Calculated properties

Calculations on KTlGeS₃ (space group No. 12) with r2SCAN+rVV10 yield an electrons' distance to the next band at their edge of 1.45 eV, a holes' least distance to the next band, among the states near their edge of 0.18 eV, a hole mass in the lightest direction of 0.51 mₑ, a hole mass in the heaviest direction of 4.41 mₑ, a distance from the holes' edge to the other spin's of 0.00 eV and a holes' distance to the next band at their edge of 0.43 eV.
With r²SCAN, we obtain for TiVSnC (space group No. 164) a bulk modulus of 150 GPa.
With the RPA on the rivals' mixture (on r2SCAN's orbitals), we obtain for CsPbLaF₆ (space group No. 143) an energy above the rivals' mixture by the RPA of 19 meV per atom.
Calculations on Cd₃Ga₂Te₆ (space group No. 5) with HSE yield a calculated least direct gap of 1.50 eV, a calculated band gap with spin-orbit coupling of 1.22 eV, a density of 5.55 g/cm³ and an energy above competing phases of 19 meV/atom.
Calculations on ScTe (space group Fm-3m) with r2SCAN+rVV10 yield a shear modulus of 34 GPa and a Young's modulus of 87 GPa.
Calculations on the (110) surface of Sc₇Al₃ (space group No. 65) with r²SCAN yield a surface energy of 1.36 J/m2.
With r²SCAN, we obtain for Zr₂CoNi (space group No. 38) a largest atomic moment of 0.91 μB, a magnetisation of 0.00 T, a size of the spin polarisation at Fermi level of 0.00 % and a lead of parallel spins over the best other order of -10 meV per magnetic atom.
Calculations on NaBa₃In (space group No. 63) with r2SCAN+rVV10 yield a bulk modulus of 13 GPa.